First-principles data

1. MgTe [F-43m], temperature: 300, mass of: Mg, mass: 112.4: Boltzmann equation in r²SCAN, with Mg's mass set to 112.4 Tr(κph)/3 at T = 300 K from the phonon Boltzmann equation at the r2SCAN level, with one atomic species assigned a different mass 9.21 W m⁻¹ K⁻¹, phonon thermal conductivity κph in the highest-κ direction at 300 K, from the Boltzmann equation with r2SCAN and a modified mass for one element 9.21 W m⁻¹ K⁻¹, smallest principal component of the lattice thermal conductivity tensor at 300 K from the Boltzmann transport equation with r²SCAN and a modified mass for one element 9.21 W m⁻¹ K⁻¹, ratio of maximum to minimum directional lattice thermal conductivity at 300 K from the Boltzmann transport equation with r2SCAN and an altered atomic mass for one element 1.00, direction-averaged κL at 300 K without isotope scattering (r2SCAN phonon BTE, modified atomic mass for one element) 9.63 W m⁻¹ K⁻¹, mean relative phonon linewidth at 300 K (BTE, r2SCAN, one element's mass changed) 1.18 %
2. Ca₂O₈Zr₃ [#12], temperature: 300, mass of: Ca, mass: 160.0: Boltzmann equation in r²SCAN, with Ca's mass set to 160 Tr(κph)/3 at T = 300 K from the phonon Boltzmann equation at the r2SCAN level, with one atomic species assigned a different mass 5.38 W m⁻¹ K⁻¹, phonon thermal conductivity κph in the highest-κ direction at 300 K, from the Boltzmann equation with r2SCAN and a modified mass for one element 6.28 W m⁻¹ K⁻¹, smallest principal component of the lattice thermal conductivity tensor at 300 K from the Boltzmann transport equation with r²SCAN and a modified mass for one element 4.53 W m⁻¹ K⁻¹, ratio of maximum to minimum directional lattice thermal conductivity at 300 K from the Boltzmann transport equation with r2SCAN and an altered atomic mass for one element 1.39, direction-averaged κL at 300 K without isotope scattering (r2SCAN phonon BTE, modified atomic mass for one element) 5.44 W m⁻¹ K⁻¹, mean relative phonon linewidth at 300 K (BTE, r2SCAN, one element's mass changed) 2.08 %
3. CdZnS2 [P-4m2], temperature: 300, mass of: S, mass: 79.0: Boltzmann equation in r²SCAN+rVV10, with S's mass set to 79 Tr(κph)/3 at T = 300 K from the phonon Boltzmann equation at the r2SCAN level, with one atomic species assigned a different mass 9.11 W m⁻¹ K⁻¹, phonon thermal conductivity κph in the highest-κ direction at 300 K, from the Boltzmann equation with r2SCAN and a modified mass for one element 9.55 W m⁻¹ K⁻¹, smallest principal component of the lattice thermal conductivity tensor at 300 K from the Boltzmann transport equation with r²SCAN and a modified mass for one element 8.24 W m⁻¹ K⁻¹, ratio of maximum to minimum directional lattice thermal conductivity at 300 K from the Boltzmann transport equation with r2SCAN and an altered atomic mass for one element 1.16, direction-averaged κL at 300 K without isotope scattering (r2SCAN phonon BTE, modified atomic mass for one element) 9.30 W m⁻¹ K⁻¹, mean relative phonon linewidth at 300 K (BTE, r2SCAN, one element's mass changed) 1.40 %
4. palladium(II) sulfide [#131], temperature: 300, mass of: S, mass: 79.0: Boltzmann equation in r²SCAN, with S's mass set to 79 (remark: without scattering by electrons) Tr(κph)/3 at T = 300 K from the phonon Boltzmann equation at the r2SCAN level, with one atomic species assigned a different mass 28.68 W m⁻¹ K⁻¹, phonon thermal conductivity κph in the highest-κ direction at 300 K, from the Boltzmann equation with r2SCAN and a modified mass for one element 31.63 W m⁻¹ K⁻¹, smallest principal component of the lattice thermal conductivity tensor at 300 K from the Boltzmann transport equation with r²SCAN and a modified mass for one element 22.79 W m⁻¹ K⁻¹, ratio of maximum to minimum directional lattice thermal conductivity at 300 K from the Boltzmann transport equation with r2SCAN and an altered atomic mass for one element 1.39, direction-averaged κL at 300 K without isotope scattering (r2SCAN phonon BTE, modified atomic mass for one element) 29.87 W m⁻¹ K⁻¹, r2SCAN phonon thermal conductivity in the a direction at 300 K from Boltzmann transport theory with one element's mass artificially altered 31.63 W m⁻¹ K⁻¹
5. Mg₂O₆SbSc [#146], temperature: 300, mass of: Sb, mass: 45.0: Boltzmann equation in r²SCAN, with Sb's mass set to 45 Tr(κph)/3 at T = 300 K from the phonon Boltzmann equation at the r2SCAN level, with one atomic species assigned a different mass 13.14 W m⁻¹ K⁻¹, phonon thermal conductivity κph in the highest-κ direction at 300 K, from the Boltzmann equation with r2SCAN and a modified mass for one element 13.23 W m⁻¹ K⁻¹, smallest principal component of the lattice thermal conductivity tensor at 300 K from the Boltzmann transport equation with r²SCAN and a modified mass for one element 12.96 W m⁻¹ K⁻¹, ratio of maximum to minimum directional lattice thermal conductivity at 300 K from the Boltzmann transport equation with r2SCAN and an altered atomic mass for one element 1.02, direction-averaged κL at 300 K without isotope scattering (r2SCAN phonon BTE, modified atomic mass for one element) 13.26 W m⁻¹ K⁻¹, mean relative phonon linewidth at 300 K (BTE, r2SCAN, one element's mass changed) 1.05 %
6. BaNb₈O₁₄ [#55], temperature: 300, mass of: Nb, mass: 180.9: Boltzmann equation in r²SCAN, with Nb's mass set to 180.9 Tr(κph)/3 at T = 300 K from the phonon Boltzmann equation at the r2SCAN level, with one atomic species assigned a different mass 6.57 W m⁻¹ K⁻¹, phonon thermal conductivity κph in the highest-κ direction at 300 K, from the Boltzmann equation with r2SCAN and a modified mass for one element 8.06 W m⁻¹ K⁻¹, smallest principal component of the lattice thermal conductivity tensor at 300 K from the Boltzmann transport equation with r²SCAN and a modified mass for one element 4.99 W m⁻¹ K⁻¹, ratio of maximum to minimum directional lattice thermal conductivity at 300 K from the Boltzmann transport equation with r2SCAN and an altered atomic mass for one element 1.62, direction-averaged κL at 300 K without isotope scattering (r2SCAN phonon BTE, modified atomic mass for one element) 6.64 W m⁻¹ K⁻¹, mean relative phonon linewidth at 300 K (BTE, r2SCAN, one element's mass changed) 1.24 %
7. LiTlPbO4 [Imma], temperature: 300, mass of: Tl, mass: 114.8: Boltzmann equation in r²SCAN, with Tl's mass set to 114.8 Tr(κph)/3 at T = 300 K from the phonon Boltzmann equation at the r2SCAN level, with one atomic species assigned a different mass 3.36 W m⁻¹ K⁻¹, phonon thermal conductivity κph in the highest-κ direction at 300 K, from the Boltzmann equation with r2SCAN and a modified mass for one element 3.93 W m⁻¹ K⁻¹, smallest principal component of the lattice thermal conductivity tensor at 300 K from the Boltzmann transport equation with r²SCAN and a modified mass for one element 2.98 W m⁻¹ K⁻¹, ratio of maximum to minimum directional lattice thermal conductivity at 300 K from the Boltzmann transport equation with r2SCAN and an altered atomic mass for one element 1.32, direction-averaged κL at 300 K without isotope scattering (r2SCAN phonon BTE, modified atomic mass for one element) 3.36 W m⁻¹ K⁻¹, mean relative phonon linewidth at 300 K (BTE, r2SCAN, one element's mass changed) 7.17 %
8. O₆PbSiTe [#149], temperature: 300, mass of: Pb, mass: 87.6: Boltzmann equation in r²SCAN, with Pb's mass set to 87.6 Tr(κph)/3 at T = 300 K from the phonon Boltzmann equation at the r2SCAN level, with one atomic species assigned a different mass 6.98 W m⁻¹ K⁻¹, phonon thermal conductivity κph in the highest-κ direction at 300 K, from the Boltzmann equation with r2SCAN and a modified mass for one element 8.61 W m⁻¹ K⁻¹, smallest principal component of the lattice thermal conductivity tensor at 300 K from the Boltzmann transport equation with r²SCAN and a modified mass for one element 3.73 W m⁻¹ K⁻¹, ratio of maximum to minimum directional lattice thermal conductivity at 300 K from the Boltzmann transport equation with r2SCAN and an altered atomic mass for one element 2.31, direction-averaged κL at 300 K without isotope scattering (r2SCAN phonon BTE, modified atomic mass for one element) 7.03 W m⁻¹ K⁻¹, mean relative phonon linewidth at 300 K (BTE, r2SCAN, one element's mass changed) 1.25 %
9. magnesium aluminum oxide [#11], temperature: 300, mass of: Mg, mass: 6.0: Boltzmann equation in r²SCAN, with Mg's mass set to 6 Tr(κph)/3 at T = 300 K from the phonon Boltzmann equation at the r2SCAN level, with one atomic species assigned a different mass 10.23 W m⁻¹ K⁻¹, phonon thermal conductivity κph in the highest-κ direction at 300 K, from the Boltzmann equation with r2SCAN and a modified mass for one element 13.92 W m⁻¹ K⁻¹, smallest principal component of the lattice thermal conductivity tensor at 300 K from the Boltzmann transport equation with r²SCAN and a modified mass for one element 6.37 W m⁻¹ K⁻¹, ratio of maximum to minimum directional lattice thermal conductivity at 300 K from the Boltzmann transport equation with r2SCAN and an altered atomic mass for one element 2.18, direction-averaged κL at 300 K without isotope scattering (r2SCAN phonon BTE, modified atomic mass for one element) 10.25 W m⁻¹ K⁻¹, mean relative phonon linewidth at 300 K (BTE, r2SCAN, one element's mass changed) 3.49 %
10. SnTeTm₂ [#166], temperature: 300, mass of: Tm, mass: 123.2: Boltzmann equation in r²SCAN+rVV10, with Tm's mass set to 123.2 (remark: without scattering by electrons; metallic, and in good metals electrons carry most of the heat; the lattice part leaves out scattering by electrons, so may be too high) Tr(κph)/3 at T = 300 K from the phonon Boltzmann equation at the r2SCAN level, with one atomic species assigned a different mass 12.59 W m⁻¹ K⁻¹, phonon thermal conductivity κph in the highest-κ direction at 300 K, from the Boltzmann equation with r2SCAN and a modified mass for one element 12.69 W m⁻¹ K⁻¹, smallest principal component of the lattice thermal conductivity tensor at 300 K from the Boltzmann transport equation with r²SCAN and a modified mass for one element 12.54 W m⁻¹ K⁻¹, ratio of maximum to minimum directional lattice thermal conductivity at 300 K from the Boltzmann transport equation with r2SCAN and an altered atomic mass for one element 1.01, direction-averaged κL at 300 K without isotope scattering (r2SCAN phonon BTE, modified atomic mass for one element) 12.93 W m⁻¹ K⁻¹, r2SCAN phonon thermal conductivity in the a direction at 300 K from Boltzmann transport theory with one element's mass artificially altered 12.54 W m⁻¹ K⁻¹
11. BO₃PSr₃ [#194], temperature: 300, mass of: Sr, mass: 40.1: Boltzmann equation in r²SCAN, with Sr's mass set to 40.1 Tr(κph)/3 at T = 300 K from the phonon Boltzmann equation at the r2SCAN level, with one atomic species assigned a different mass 4.24 W m⁻¹ K⁻¹, phonon thermal conductivity κph in the highest-κ direction at 300 K, from the Boltzmann equation with r2SCAN and a modified mass for one element 4.47 W m⁻¹ K⁻¹, smallest principal component of the lattice thermal conductivity tensor at 300 K from the Boltzmann transport equation with r²SCAN and a modified mass for one element 3.77 W m⁻¹ K⁻¹, ratio of maximum to minimum directional lattice thermal conductivity at 300 K from the Boltzmann transport equation with r2SCAN and an altered atomic mass for one element 1.19, direction-averaged κL at 300 K without isotope scattering (r2SCAN phonon BTE, modified atomic mass for one element) 4.27 W m⁻¹ K⁻¹, mean relative phonon linewidth at 300 K (BTE, r2SCAN, one element's mass changed) 1.47 %
12. Ga4GeSb2Te [I-42m], temperature: 300, mass of: Ga, mass: 27.0: Boltzmann equation in r²SCAN+rVV10, with Ga's mass set to 27 Tr(κph)/3 at T = 300 K from the phonon Boltzmann equation at the r2SCAN level, with one atomic species assigned a different mass 22.29 W m⁻¹ K⁻¹, phonon thermal conductivity κph in the highest-κ direction at 300 K, from the Boltzmann equation with r2SCAN and a modified mass for one element 23.27 W m⁻¹ K⁻¹, smallest principal component of the lattice thermal conductivity tensor at 300 K from the Boltzmann transport equation with r²SCAN and a modified mass for one element 20.33 W m⁻¹ K⁻¹, ratio of maximum to minimum directional lattice thermal conductivity at 300 K from the Boltzmann transport equation with r2SCAN and an altered atomic mass for one element 1.14, direction-averaged κL at 300 K without isotope scattering (r2SCAN phonon BTE, modified atomic mass for one element) 23.10 W m⁻¹ K⁻¹, mean relative phonon linewidth at 300 K (BTE, r2SCAN, one element's mass changed) 0.63 %
13. Ca₃Ge₂O₇ [#36], temperature: 300, grain: 20, mass of: Ge, mass: 118.7: Boltzmann equation in r²SCAN, with Ge's mass set to 118.7 Tr(κph)/3 at T = 300 K from the phonon Boltzmann equation at the r2SCAN level, with one atomic species assigned a different mass 4.91 W m⁻¹ K⁻¹, phonon thermal conductivity κph in the highest-κ direction at 300 K, from the Boltzmann equation with r2SCAN and a modified mass for one element 5.34 W m⁻¹ K⁻¹, smallest principal component of the lattice thermal conductivity tensor at 300 K from the Boltzmann transport equation with r²SCAN and a modified mass for one element 4.35 W m⁻¹ K⁻¹, ratio of maximum to minimum directional lattice thermal conductivity at 300 K from the Boltzmann transport equation with r2SCAN and an altered atomic mass for one element 1.23, direction-averaged κL at 300 K without isotope scattering (r2SCAN phonon BTE, modified atomic mass for one element) 4.94 W m⁻¹ K⁻¹, mean relative phonon linewidth at 300 K (BTE, r2SCAN, one element's mass changed) 2.81 %
14. GeNa₂O₄Zn [#7], temperature: 300, mass of: Ge, mass: 28.1: Boltzmann equation in r²SCAN, with Ge's mass set to 28.1 Tr(κph)/3 at T = 300 K from the phonon Boltzmann equation at the r2SCAN level, with one atomic species assigned a different mass 6.43 W m⁻¹ K⁻¹, phonon thermal conductivity κph in the highest-κ direction at 300 K, from the Boltzmann equation with r2SCAN and a modified mass for one element 7.72 W m⁻¹ K⁻¹, smallest principal component of the lattice thermal conductivity tensor at 300 K from the Boltzmann transport equation with r²SCAN and a modified mass for one element 5.09 W m⁻¹ K⁻¹, ratio of maximum to minimum directional lattice thermal conductivity at 300 K from the Boltzmann transport equation with r2SCAN and an altered atomic mass for one element 1.52, direction-averaged κL at 300 K without isotope scattering (r2SCAN phonon BTE, modified atomic mass for one element) 6.48 W m⁻¹ K⁻¹, mean relative phonon linewidth at 300 K (BTE, r2SCAN, one element's mass changed) 2.40 %
15. Ca₃SSe₂ [#9], temperature: 300, mass of: Ca, mass: 24.3: Boltzmann equation in r²SCAN+rVV10, with Ca's mass set to 24.3 Tr(κph)/3 at T = 300 K from the phonon Boltzmann equation at the r2SCAN level, with one atomic species assigned a different mass 3.02 W m⁻¹ K⁻¹, phonon thermal conductivity κph in the highest-κ direction at 300 K, from the Boltzmann equation with r2SCAN and a modified mass for one element 3.21 W m⁻¹ K⁻¹, smallest principal component of the lattice thermal conductivity tensor at 300 K from the Boltzmann transport equation with r²SCAN and a modified mass for one element 2.74 W m⁻¹ K⁻¹, ratio of maximum to minimum directional lattice thermal conductivity at 300 K from the Boltzmann transport equation with r2SCAN and an altered atomic mass for one element 1.17, direction-averaged κL at 300 K without isotope scattering (r2SCAN phonon BTE, modified atomic mass for one element) 3.06 W m⁻¹ K⁻¹, mean relative phonon linewidth at 300 K (BTE, r2SCAN, one element's mass changed) 1.61 %
16. CuHgInTe₃ [#20], temperature: 300, mass of: Cu, mass: 157.7: Boltzmann equation in r²SCAN, with Cu's mass set to 157.7 (remark: without scattering by electrons) Tr(κph)/3 at T = 300 K from the phonon Boltzmann equation at the r2SCAN level, with one atomic species assigned a different mass 1.53 W m⁻¹ K⁻¹, phonon thermal conductivity κph in the highest-κ direction at 300 K, from the Boltzmann equation with r2SCAN and a modified mass for one element 1.71 W m⁻¹ K⁻¹, smallest principal component of the lattice thermal conductivity tensor at 300 K from the Boltzmann transport equation with r²SCAN and a modified mass for one element 1.20 W m⁻¹ K⁻¹, ratio of maximum to minimum directional lattice thermal conductivity at 300 K from the Boltzmann transport equation with r2SCAN and an altered atomic mass for one element 1.43, direction-averaged κL at 300 K without isotope scattering (r2SCAN phonon BTE, modified atomic mass for one element) 1.54 W m⁻¹ K⁻¹, r2SCAN phonon thermal conductivity in the a direction at 300 K from Boltzmann transport theory with one element's mass artificially altered 1.20 W m⁻¹ K⁻¹
17. Ba₂O₆TeZn [#225], temperature: 300, mass of: O, mass: 4.0: Boltzmann equation in r²SCAN, with O's mass set to 4 Tr(κph)/3 at T = 300 K from the phonon Boltzmann equation at the r2SCAN level, with one atomic species assigned a different mass 5.52 W m⁻¹ K⁻¹, phonon thermal conductivity κph in the highest-κ direction at 300 K, from the Boltzmann equation with r2SCAN and a modified mass for one element 5.52 W m⁻¹ K⁻¹, smallest principal component of the lattice thermal conductivity tensor at 300 K from the Boltzmann transport equation with r²SCAN and a modified mass for one element 5.52 W m⁻¹ K⁻¹, ratio of maximum to minimum directional lattice thermal conductivity at 300 K from the Boltzmann transport equation with r2SCAN and an altered atomic mass for one element 1.00, direction-averaged κL at 300 K without isotope scattering (r2SCAN phonon BTE, modified atomic mass for one element) 5.58 W m⁻¹ K⁻¹, mean relative phonon linewidth at 300 K (BTE, r2SCAN, one element's mass changed) 1.96 %
18. chalcopyrite As₂BeSn [#122], temperature: 300, mass of: Be, mass: 24.3: Boltzmann equation in r²SCAN, with Be's mass set to 24.3 Tr(κph)/3 at T = 300 K from the phonon Boltzmann equation at the r2SCAN level, with one atomic species assigned a different mass 23.38 W m⁻¹ K⁻¹, phonon thermal conductivity κph in the highest-κ direction at 300 K, from the Boltzmann equation with r2SCAN and a modified mass for one element 24.21 W m⁻¹ K⁻¹, smallest principal component of the lattice thermal conductivity tensor at 300 K from the Boltzmann transport equation with r²SCAN and a modified mass for one element 21.72 W m⁻¹ K⁻¹, ratio of maximum to minimum directional lattice thermal conductivity at 300 K from the Boltzmann transport equation with r2SCAN and an altered atomic mass for one element 1.11, direction-averaged κL at 300 K without isotope scattering (r2SCAN phonon BTE, modified atomic mass for one element) 24.59 W m⁻¹ K⁻¹, mean relative phonon linewidth at 300 K (BTE, r2SCAN, one element's mass changed) 0.37 %
19. AuSZr₃ [#63], temperature: 300, mass of: S, mass: 91.0: Boltzmann equation in r²SCAN, with S's mass set to 91 (remark: without scattering by electrons; metallic, and in good metals electrons carry most of the heat; the lattice part leaves out scattering by electrons, so may be too high) Tr(κph)/3 at T = 300 K from the phonon Boltzmann equation at the r2SCAN level, with one atomic species assigned a different mass 3.12 W m⁻¹ K⁻¹, phonon thermal conductivity κph in the highest-κ direction at 300 K, from the Boltzmann equation with r2SCAN and a modified mass for one element 4.51 W m⁻¹ K⁻¹, smallest principal component of the lattice thermal conductivity tensor at 300 K from the Boltzmann transport equation with r²SCAN and a modified mass for one element 1.93 W m⁻¹ K⁻¹, ratio of maximum to minimum directional lattice thermal conductivity at 300 K from the Boltzmann transport equation with r2SCAN and an altered atomic mass for one element 2.34, direction-averaged κL at 300 K without isotope scattering (r2SCAN phonon BTE, modified atomic mass for one element) 3.19 W m⁻¹ K⁻¹, r2SCAN phonon thermal conductivity in the a direction at 300 K from Boltzmann transport theory with one element's mass artificially altered 2.91 W m⁻¹ K⁻¹
20. LiInSi2O6 [C2/c], temperature: 300, mass of: Li, mass: 23.0: Boltzmann equation in r²SCAN, with Li's mass set to 23 Tr(κph)/3 at T = 300 K from the phonon Boltzmann equation at the r2SCAN level, with one atomic species assigned a different mass 6.50 W m⁻¹ K⁻¹, phonon thermal conductivity κph in the highest-κ direction at 300 K, from the Boltzmann equation with r2SCAN and a modified mass for one element 9.30 W m⁻¹ K⁻¹, smallest principal component of the lattice thermal conductivity tensor at 300 K from the Boltzmann transport equation with r²SCAN and a modified mass for one element 4.65 W m⁻¹ K⁻¹, ratio of maximum to minimum directional lattice thermal conductivity at 300 K from the Boltzmann transport equation with r2SCAN and an altered atomic mass for one element 2.00, direction-averaged κL at 300 K without isotope scattering (r2SCAN phonon BTE, modified atomic mass for one element) 6.55 W m⁻¹ K⁻¹, mean relative phonon linewidth at 300 K (BTE, r2SCAN, one element's mass changed) 2.14 %
21. chalcopyrite magnesium silicon arsenide, temperature: 300, mass of: Mg, mass: 65.4: Boltzmann equation in r²SCAN, with Mg's mass set to 65.4 Tr(κph)/3 at T = 300 K from the phonon Boltzmann equation at the r2SCAN level, with one atomic species assigned a different mass 13.20 W m⁻¹ K⁻¹, phonon thermal conductivity κph in the highest-κ direction at 300 K, from the Boltzmann equation with r2SCAN and a modified mass for one element 13.60 W m⁻¹ K⁻¹, smallest principal component of the lattice thermal conductivity tensor at 300 K from the Boltzmann transport equation with r²SCAN and a modified mass for one element 12.40 W m⁻¹ K⁻¹, ratio of maximum to minimum directional lattice thermal conductivity at 300 K from the Boltzmann transport equation with r2SCAN and an altered atomic mass for one element 1.10, direction-averaged κL at 300 K without isotope scattering (r2SCAN phonon BTE, modified atomic mass for one element) 13.58 W m⁻¹ K⁻¹, mean relative phonon linewidth at 300 K (BTE, r2SCAN, one element's mass changed) 0.60 %
22. chalcopyrite cadmium silicon arsenide, temperature: 300, mass of: Cd, mass: 24.3: Boltzmann equation in r²SCAN, with Cd's mass set to 24.3 Tr(κph)/3 at T = 300 K from the phonon Boltzmann equation at the r2SCAN level, with one atomic species assigned a different mass 16.65 W m⁻¹ K⁻¹, phonon thermal conductivity κph in the highest-κ direction at 300 K, from the Boltzmann equation with r2SCAN and a modified mass for one element 17.39 W m⁻¹ K⁻¹, smallest principal component of the lattice thermal conductivity tensor at 300 K from the Boltzmann transport equation with r²SCAN and a modified mass for one element 15.18 W m⁻¹ K⁻¹, ratio of maximum to minimum directional lattice thermal conductivity at 300 K from the Boltzmann transport equation with r2SCAN and an altered atomic mass for one element 1.15, direction-averaged κL at 300 K without isotope scattering (r2SCAN phonon BTE, modified atomic mass for one element) 16.75 W m⁻¹ K⁻¹, mean relative phonon linewidth at 300 K (BTE, r2SCAN, one element's mass changed) 0.66 %
23. Cd5Se4S [I-4], temperature: 300, mass of: Cd, mass: 24.3: Boltzmann equation in r²SCAN+rVV10, with Cd's mass set to 24.3 Tr(κph)/3 at T = 300 K from the phonon Boltzmann equation at the r2SCAN level, with one atomic species assigned a different mass 6.43 W m⁻¹ K⁻¹, phonon thermal conductivity κph in the highest-κ direction at 300 K, from the Boltzmann equation with r2SCAN and a modified mass for one element 6.80 W m⁻¹ K⁻¹, smallest principal component of the lattice thermal conductivity tensor at 300 K from the Boltzmann transport equation with r²SCAN and a modified mass for one element 5.67 W m⁻¹ K⁻¹, ratio of maximum to minimum directional lattice thermal conductivity at 300 K from the Boltzmann transport equation with r2SCAN and an altered atomic mass for one element 1.20, direction-averaged κL at 300 K without isotope scattering (r2SCAN phonon BTE, modified atomic mass for one element) 6.55 W m⁻¹ K⁻¹, mean relative phonon linewidth at 300 K (BTE, r2SCAN, one element's mass changed) 2.01 %
24. ordered Mg₀.₅Hg₀.₅Se [#122], temperature: 300, mass of: Hg, mass: 24.3: Boltzmann equation in r²SCAN+rVV10, with Hg's mass set to 24.3 Tr(κph)/3 at T = 300 K from the phonon Boltzmann equation at the r2SCAN level, with one atomic species assigned a different mass 1.75 W m⁻¹ K⁻¹, phonon thermal conductivity κph in the highest-κ direction at 300 K, from the Boltzmann equation with r2SCAN and a modified mass for one element 1.78 W m⁻¹ K⁻¹, smallest principal component of the lattice thermal conductivity tensor at 300 K from the Boltzmann transport equation with r²SCAN and a modified mass for one element 1.73 W m⁻¹ K⁻¹, ratio of maximum to minimum directional lattice thermal conductivity at 300 K from the Boltzmann transport equation with r2SCAN and an altered atomic mass for one element 1.03, direction-averaged κL at 300 K without isotope scattering (r2SCAN phonon BTE, modified atomic mass for one element) 1.76 W m⁻¹ K⁻¹, mean relative phonon linewidth at 300 K (BTE, r2SCAN, one element's mass changed) 5.03 %